DFT results

Formula & Symmetry & Case & Functional & Remark & Result & measured \\
\hline
ZnBe3Se4 & I-42m & - & hybrid DFT (HSE06) & - & calculated energy gap 3.54 eV & - \\
orthorhombic NiPtS$_2$ & Pmmm, #47 & - & DFT (r2SCAN) & - & V/N 17.1 A^3/atom & - \\
tetragonal Ga$_4$Si$_3$O$_{12}$ & I$\bar{4}$2d, #122 & - & DFT (r2SCAN) & - & shear modulus 93 GPa; E 241 GPa & - \\
NaY2RuIrH12 & R3m & - & Meep, on r2SCAN with the gap of HSE06 & - & wire grid polarizer contrast ratio at 193 nm 33.9 dB; transmission of the wire grid at 193 nm 11 % & - \\
monoclinic SrCaMg$_4$BiSb$_3$ & P2$_1$/m, #11 & - & DFT (r2SCAN) & - & crystallographic density D$_x$ 4.31 g/cm³; energy relative to competing phases 118 meV per atom; atomization energy per atom 2.82 eV/atom & - \\
tetragonal Ba$_2$Hf$_2$Ge$_3$O$_{12}$ & I4$_1$/acd, #142 & - & DFT (r2SCAN) & - & V/N 14.6 A^3/atom & - \\
(210)-oriented monoclinic Ni$_4$SiB surface & P2$_1$/m, #11 & non-spin-polarized & DFT (r2SCAN) & - & workfunction 5.06 eV & - \\
(10$\bar{1}$3)-oriented theta-dinickel silicide surface & - & non-spin-polarized & DFT (r2SCAN) & - & workfunction 4.79 eV & Ni2Si (Pnma): work function 4.9 eV \\
rhombohedral Ca$_2$Y$_3$N$_4$ & R$\bar{3}$m, #166 & - & DFT (r2SCAN) & - & incompressibility 80 GPa & - \\
monoclinic LiAg$_2$SbSeS$_3$ & Pc, #7 & - & DFT (r2SCAN) & - & shear modulus 12 GPa; E 33 GPa & - \\
(20$\bar{1}$)-oriented monoclinic ordered CdGeAs$_{1.5}$P$_{0.5}$ surface & C2, #5 & - & r2SCAN+rVV10 & - & surface energy 0.82 J/m^2 & - \\
rhombohedral Li$_2$BaNd$_2$Sc$_2$Te$_6$ & R$\bar{3}$m, #166 & - & DFT (r2SCAN) & - & crystallographic density D$_x$ 5.67 g/cm³; energy relative to competing phases 53 meV per atom; electronic density of states at the Fermi level N(E$_F$) 0.37 per eV per atom & - \\
monoclinic Tl$_2$Ag$_2$La$_4$Cu$_2$Te$_9$ & C2/m, #12 & temperature: 300 & Boltzmann equation in PET-MAD, on a structure that the potential relaxed and DFT didn't & - & orientationally averaged κ$_{ph}$ at T = 300 K from the BTE with MLIP force constants 0.31 W/(m·K); phonon thermal conductivity in the direction of highest conductivity at 300 K from Boltzmann transport calculations with an ML potential 0.41 W/(m·K); κ$_L$ along the lowest-κ direction at 300 K (MLIP, BTE) 0.22 W/(m·K); κ$_L$ anisotropy (max/min) at 300 K from the phonon BTE with an ML potential 1.85; average isotopically pure lattice thermal conductivity at 300 K (BTE, machine-learning potential) 0.31 W/(m·K); avg. phonon linewidth/frequency (300 K, BTE, ML potential) 7.27 % & - \\
TiNb2As2Te2 & P-3m1 & - & r2SCAN+rVV10 & the magnetic order is undecided & maximum magnetic moment on an individual atom 0.41 μB; net magnetization 0.06 T; absolute spin polarisation at the Fermi level 11 %; lowest energy among non-FM spin configurations, referenced to FM 1 meV per magnetic atom & - \\
cubic Sr$_7$YO$_8$ & Fm$\bar{3}$m, #225 & spin-orbit: if heavy & DFT (r2SCAN) & - & r2SCAN electron-phonon resistivity at 300 K in the lowest-resistivity direction, including any SOC correction 34.16 μΩ·cm; ρ$_{max}$/ρ$_{min}$ over directions (r2SCAN, SOC-corrected where applicable) 1.00; phonon-limited resistivity at 77 K from the Ziman formula (r2SCAN, including any spin-orbit correction) 2.85 μΩ·cm; phonon-limited (1/ρ)(dρ/dT) at T = 300 K 0.413 % per K; electron transport relaxation time τ$_{tr}$ at 300 K (Drude model, r2SCAN, incl. any SOC correction) 16.8 fs; plasma frequency (r2SCAN, with any SOC correction) 2.92 eV & - \\
rhombohedral ordered Ga$_{0.5}$Al$_{0.5}$Ge$_2$As & R3m, #160 & - & r2SCAN+rVV10 & - & shear modulus 49 GPa; E 121 GPa & - \\
rhombohedral Mg$_3$MoO$_6$ & R$\bar{3}$, #148 & - & TASK & - & calculated min. direct gap minus E$_g$ (TASK mGGA) 0.11 eV & - \\
rhombohedral Ta$_2$Tl$_2$CS$_2$ & R$\bar{3}$m, #166 & - & vdW-DF3-opt2 & - & net spin moment 0.00 μB/atom & - \\
monoclinic SnSi$_{10}$N$_{14}$ & P2$_1$/m, #11 & temperature: 300 & DFT (r2SCAN) & - & κ$_L$ (avg., isotopically pure, 300 K, r2SCAN-BTE) 43.74 W/(m·K); fractional four-phonon contribution to the inverse lifetime of heat-carrying phonons at 300 K from Boltzmann transport theory at the r2SCAN level 3.1 %; phonon MFP at 50% of cumulative κ$_L$ at 300 K from the Boltzmann transport equation with r2SCAN 66.6 nm & - \\
cubic ErHg$_2$In & Fm$\bar{3}$m, #225 & - & DFT (LDA) & - & shear modulus 24 GPa; E 65 GPa & - \\
(110)-oriented orthorhombic Be$_2$GeO$_4$ surface & Pnma, #62 & - & DFT (r2SCAN) & - & surface energy 1.00 J/m^2 & - \\
rhombohedral InSiSe$_3$ & R$\bar{3}$, #148 & carriers: electrons & a model fitted to full electron-phonon transport (PBEsol, on bands fitted to HSE06's) & - & peak directionally averaged thermoelectric power factor for electrons, predicted by a model fit to full matrix elements 6.2 μW/(cm K²) & - \\
K3Ba2P & R-3m & - & DFT (r2SCAN) & the magnetic order is undecided & net spin moment 0.08 μB/atom & - \\
monoclinic Li$_2$Ni$_9$Si$_3$O$_{16}$ & Cm, #8 & - & derived from harmonic phonons (r2SCAN, with PBEsol+U's Born charges) & - & C$_V$ per unit volume at 298 K (r²SCAN, harmonic) 3.34 MJ/(m³·K) & - \\